Computed values

| compound | case | method | remark | Hf 4f core-electron binding energy shift (ΔCEBE) relative to the pristine lattice [eV] |
|---|---|---|---|---|
| monoclinic HfO₂ | nearest-neighbor Va_O–Al_Hf pair, charge +1, on the O site with 3 Hf at 2.04 to 2.14 Å, atom: Hf with 6 O at 2.02 to 2.20 Å, 2.3 Å from the defect | HSE06 ΔSCF on r2SCAN geometries | such values missed their lab check, which had only other elements; the frozen core may make Hf's shifts 10 to 20% too large | 0.48 |